Calculated properties

Calculations on beta′-CuZn with GGA-PBEsol yield a unit cell dimension a of 2.904 Å, a ρ_calc of 8.746 g cm⁻³, a nearest-neighbor distance averaged over all atoms of 2.515 Å and a minimum distance between any two atoms of 2.515 Å. As measured, CuZn (Pm-3m) has a = 2.94 Å (β-brass, CsCl type, 298 K) and a density of 8.32 g/cm³ (zhanghengite, calculated from X-ray cell).
With GGA-PBE, we obtain for the (11-20) face of Hg₂SSe in P3m1, trigonal (8.5 Å slab) an ionisation energy of 5.52 eV.
With GGA-PBE, we obtain for the neutral N vacancy (next to 3 Ga and 3 Y) in YScGaN₃ in P3m1, trigonal (24-atom supercell at -3% (0001) epitaxial strain) an average outward breathing displacement of the defect's nearest neighbours of 0.037 Å and a largest atomic shift in the host crystal of 0.060 Å.
With GGA-PBE, we obtain for Y2In2AlGa3O12 in R3 (remark: doubtful: it includes the strain energy of another functional's geometry) an enthalpy of mixing ΔH_mix from the R3 end members YInGa₂O₆ and YInAl₂O₆ of 0.491 meV/atom.
Calculations on AlSb in I-4m2, tetragonal with MACE-MPA-0 (machine-learned potential) yield a highest Γ-point phonon frequency of the simulation cell of 288.4 cm^-1.
With HSE06, we obtain for the (010) face of Ge₂Sb₂Te₅ in Cm, monoclinic (6.1 Å slab) a calculated min. direct gap of 0.990 eV. Experiment gives bulk Ge2Sb2Te5 (hexagonal, P-3m1) an optical gap of 0.5 eV.
With GGA-PBE, we obtain for a neutral N vacancy (site 3 of 6) in GaAl2N3 in P3m1 (48-atom cell) (remark: doubtful) a net μ_spin per cell of 0.125 Bohr magnetons and a largest local spin magnetic moment μ_spin of 0.017 Bohr magnetons.
With MACE-MPA-0 (machine-learned potential), we obtain for Si₄Ge₂CSn in Cm, monoclinic a V/N of 20.1 Å^3/atom.
With GGA-PBE, we obtain for Ti₃CN₂ in Immm, orthorhombic an electronic density of states near the Fermi level (within about 0.2 eV) of 0.367 states/eV per atom.
With GGA-PBEsol, we obtain for the (001) surface of MoCrSi2 in P21 (14.1 Å film) an electronic density of states near the Fermi level (within about 0.2 eV) of 0.854 states/eV per atom.
Calculations on a Hg substitutional on Ga (site 2 of 5) in Ga₅Al₃N₈ in P3m1, trigonal (1 out of 15) with PET-OMat-S (machine-learned potential) yield a substitution energy E_sub of 4.73 eV.
With GGA-PBE, we obtain for the (001) face of epsilon-FeSi (8.9 Å slab) (remark: doubtful) a work function Φ of 4.56 eV.
With r²SCAN, we obtain for the (10-10) surface of TaCr2 in P63/mmc (4.2 Å film) (remark: doubtful: it includes the strain energy of another functional's geometry) a surface energy per unit area of 3.57 J/m².
Calculations on InAlTe2 in P-6m2 with rev-vdW-DF2 yield a conduction-band effective mass of 0.31 m_e.
Calculations on the (010) face of SnSiO₄ in Cmmm, orthorhombic (9.8 Å slab) with PBEsol+D3 yield an ionisation energy of 7.06 eV.
With LDA, we obtain for NiAs₂ in Fm-3m, cubic (remark: without LO-TO splitting) an ω_max(Γ) of 177 cm^-1.